formula	case	theory	remark	EA [eV]
Bi5SbSeTe8	2D slab, +1% biaxial strain in its plane	GGA-PBEsol	-	4.68
BiSbS3	2D slab	HSE06@PBE	doubtful	5.04
SnZnSSe	sheet	LDA	doubtful	4.93
MoSeTe	sheet, +1% biaxial strain in its plane	GGA-PBE	doubtful	4.50
MgI2	sheet, -0.8% uniaxial strain in its plane, at right angles to a shortest lattice vector	HSE06@PBE	-	2.35
Si2AsP	2D slab, +2% biaxial strain in its plane	GGA-PBE	doubtful	4.09
MoSSe	sheet	GGA-PBEsol	doubtful	3.79
WSe2	2D slab	GGA-PBEsol	-	3.46
SiPS3	2D slab	HSE06@PBE	-	3.68
Hf2ZrTiN4Br4	2D slab, +2.25% biaxial strain in its plane	r²SCAN	doubtful	5.20
As2Se3	2D slab, -2.4% uniaxial strain along a shortest lattice vector	HSE06+D3(BJ)	-	3.80
WMoS4	2D slab, +1% uniaxial strain along a shortest lattice vector	LAK	-	4.11
Sb4S3Se3	2D slab, +1% biaxial strain in its plane	LDA	doubtful	4.74
CrPS4	2D slab	HSE	-	4.49
GaAsP2	sheet	r²SCAN	doubtful	5.32
Ge2AsP	2D slab	LDA	doubtful	4.14